Simulation summary

triclinic CdHg₃Mg₂O₆ (P1) by revTPSS (remark: doubtful: it includes the strain energy of another functional's geometry) → heat of formation -1.11 eV atom⁻¹
triclinic Li₂MnF₅ (P1̄), chlorine replacing fluorine (Cl_F) (next to 2 Li and 2 Mn), 1/20 substitution by GGA-PBEsol → net spin magnetization integrated over the cell 0.000 μB, largest local spin magnetic moment μ_spin 3.282 μB
orthorhombic In₅Al₂N₂P₅ (Imm2), neutral antisite phosphorus on the nitrogen sublattice (P_N) (next to 2 Al and 2 In), supercell of 28 atoms by HSE → calculated widest band gap in the vicinity of the Fermi level 0.886 eV, calculated electronic gap between occupied and empty levels 0.886 eV
orthorhombic Sc₃Hf₄Zr₄ (Immm), (001)-oriented surface, 17.4 Å thick by GGA-PBEsol → γ_surf 2.00 J/m²
tetragonal Rh₄NiPdZn₆ (I4/mmm) by MACE-MPA-0 (machine-learned potential) → transverse sound velocity vt of the polycrystalline aggregate 2.524 km/s, elastic-constant Debye temperature TD 351.6 K
orthorhombic MgCoCrS₄ (Imma), vanadium replacing chromium, 1/4 substitution by GGA-PBEsol → energy of substitution -0.21 eV
CoAl5 (I4/mcm), neutral Co vacancy, 24-atom cell, Al-rich by HSE (remark: doubtful: it includes the strain energy of another functional's geometry) → formation energy 1.36 eV
Ag2Cu3 (P42/m), neutral Cu vacancy (next to 4 Ag and 8 Cu), 30-atom cell by r²SCAN → D(E) averaged from about 0.4 eV below to about 0.4 eV above EF 0.281 states/eV per atom
Ti2Sn2SSe7 (P1), neutral Sn vacancy (next to 6 Se), 36-atom cell, from the pure elements by DFT-LDA (remark: doubtful: it includes the strain energy of another functional's geometry) → formation energy 2.10 eV
Ba2V2Ni2As3P (C2) by GGA-PBEsol → D(E) averaged from about 0.4 eV below to about 0.4 eV above EF 0.560 states/eV per atom, spin polarization near EF 36.86 %, largest local spin magnetic moment μ_spin 1.061 μB, enthalpy of mixing ΔH_mix from the I4̄m2 end members BaVNiP₂ and BaVNiAs₂ 1.247 meV per atom
rhombohedral Ga₂Al₃As₂Sb₃ (R3m), (112̄0)-oriented surface, 8.4 Å thick by HSE → E_vac − E_CBM 3.87 eV
Y4N3 (R-3m), (11-20) surface, 8.6 Å film by HISS → D(E) averaged from about 0.2 eV below to about 0.2 eV above EF 0.522 states/eV per atom